Computed values

At the r2SCAN level, HfTaCo2 in Fm-3m shows a shear modulus G of 72 GPa and a Young's modulus of 191 GPa. At the r²SCAN+rVV10 level, Ag2Cu2O3 in I41/amd, #141 shows a shear modulus G of 17.1 GPa and a Young's modulus of 49.1 GPa. According to r2SCAN, Re2MnB2 in P-3m1, #164 has a shear modulus G of 121 GPa and a Young's modulus of 310 GPa. At the r2SCAN level, Co7Pd in Fm-3m shows a shear modulus G of 90 GPa and a Young's modulus of 234 GPa. At the r²SCAN+rVV10 level, YBe[BO3(OH)](OH) in P21, #4 shows a shear modulus G of 85 GPa and a Young's modulus of 214 GPa. At the r2SCAN level, Ti3Ta3Mn6Ge5Si in Amm2, #38 shows a shear modulus G of 89 GPa and a Young's modulus of 222 GPa. At the r2SCAN level, YFe3Co2 in P6/mmm, #191 shows a shear modulus G of 64 GPa and a Young's modulus of 167 GPa. At the r²SCAN+rVV10 level, NaCdOF in P4/mmm shows a shear modulus G of 46 GPa and a Young's modulus of 120 GPa. According to r²SCAN+U+rVV10, NiMo2Cl8 in C2/m has a shear modulus G of 12 GPa and a Young's modulus of 31 GPa. According to r2SCAN, Ca2Ru3O8 in C2/m, #12 has a shear modulus G of 48 GPa and a Young's modulus of 128 GPa. According to r2SCAN, Co2PtSn in I-4m2, #119 has a shear modulus G of 56 GPa and a Young's modulus of 150 GPa. At the r2SCAN level, NbBeB in P-6m2 shows a shear modulus G of 220 GPa and a Young's modulus of 503 GPa.